DFT results

a free-standing (112) film of 6 cation layers cut from anatase (I41/amd) TiO2 (bare) was studied in LDA on r2SCAN+rVV10 geometries (remark: not checked against measurements; these methods wrongly put other TiO2 phases below rutile), where its total energy referenced to the bulk rutile structure (space group P42/mnm) equals 294.4 meV per cation and its E_bulk(parent crystal) − E_bulk(rutile, P42/mnm) equals -35.8 meV per cation.